Calculated properties

Task: estimate the r2SCAN+rVV10 with HSE06 band edges result for P63mc ZnO(11-20) covered by Pnnm CuSe2(010) (remark: this method failed a lab check: a barrier's change between two metals on one substrate).
Answer: electron barrier 1.10 eV and hole barrier 1.42 eV

Task: estimate the r2SCAN+rVV10 with HSE06 band edges result for R3m BaTiO3(11-20) on Cc Cu2SiSe3(010).
Answer: valence offset (film less substrate) -2.97 eV and conduction offset (film less substrate) -0.72 eV

Task: estimate the r2SCAN+rVV10 result for Pm-3n Mo3Si(100) on top of P63/mmc Tb(10-11).
Answer: work of separation 3.40 J/m², shortest distance across 2.83 Å and contact potential 0.87 eV

Q: What does r²SCAN give for an α-FeSi2/Ga2AsSb(001) stack?
A: The interface energy is 1.87 J/m².

Task: estimate the r2SCAN with HSE06 band edges result for a CrSi/AlGaN2(0001) stack (remark: this method failed its lab check).
Answer: electron barrier 2.23 eV and hole barrier 1.96 eV

Q: What does r²SCAN give for a-HfO2 with a CuHf overlayer (remark: a learned potential made the glass; this method failed a lab check: effective work function on HfO₂)?
A: The effective work function is 3.529 eV.

Task: estimate the r2SCAN+rVV10 with HSE06 band edges result for I-42d CuBSe2(101) on Pm-3m PbTiO3(110).
Answer: valence offset (film less substrate) 2.02 eV and conduction offset (film less substrate) 1.65 eV

Q: What does r2SCAN+rVV10 give for I41/amd TiO2(112) on I4mm BaSrTi2O6(110) [perovskite (100)]?
A: The work of separation is 1.59 J/m², the shortest distance across is 1.84 Å and the interface dipole is 1.23 eV.

Task: estimate the r2SCAN+rVV10 with HSE06 band edges result for I4122 CdAs2(100)/R-3c Al2O3(0001).
Answer: valence offset (film less substrate) 4.41 eV and conduction offset (film less substrate) -2.88 eV

Task: estimate the r2SCAN+rVV10 result for P21/m Ta2Se3(10-1) on P4/mbm Hf3Ge2(100).
Answer: work of separation 1.56 J/m², shortest distance across 2.57 Å and contact potential 1.11 eV

Q: What does r²SCAN give for a NiZn/BAs(001) stack?
A: The interface energy is 1.00 J/m².

Q: What does r2SCAN with HSE06 band edges give for a Zr2Ga/β-Ga2O3(100) stack (remark: this method failed its lab check)?
A: The electron barrier is 0.12 eV and the hole barrier is 4.06 eV.

Q: What does r2SCAN+rVV10 give for Pb(001) deposited on RuB2(110)?
A: The work of separation is 1.53 J/m², the work of adhesion (at most twice the metal's surface energy) is 0.93 J/m², the contact angle is 0 degrees and the spacing is 2.23 Å.

Task: estimate the r2SCAN with HSE06 band edges result for a Zr2Si/AlP(001) stack (remark: this method failed its lab check).
Answer: electron barrier 0.44 eV and hole barrier 1.81 eV

Task: estimate the r2SCAN+rVV10 with HSE06 band edges result for P4/nmm SnO(001)/C2/c CaAl4O7(110).
Answer: valence offset (film less substrate) 2.65 eV and conduction offset (film less substrate) -2.98 eV

Task: estimate the r2SCAN with HSE06 band edges result for a ScCo2/Ge(100) stack (remark: this method failed its lab check).
Answer: electron barrier 0.29 eV and hole barrier 0.36 eV